Crystal; System; Method; Remark; avg. ⁶⁷Zn QCC magnitude (C_Q, all sites) [MHz]; Average absolute nuclear quadrupole coupling constant (C_Q) of ⁶⁷Zn for the 5 sites with 3-fold oxygen coordination [MHz]; Average absolute nuclear quadrupole coupling constant (C_Q) of ⁶⁷Zn for the 50 sites with 4-fold oxygen coordination [MHz]; Average absolute nuclear quadrupole coupling constant (C_Q) of ⁶⁷Zn for the 5 sites with 5-fold oxygen coordination [MHz]
amorphous In-Zn oxide (In:Zn = 1:5); 60 Zn atoms, defect-free, quenched sample 6; HSE06 on r²SCAN geometries; "such values missed their lab check; a learned potential made the glass"; 21.3; 51.4; 19.0; 13.8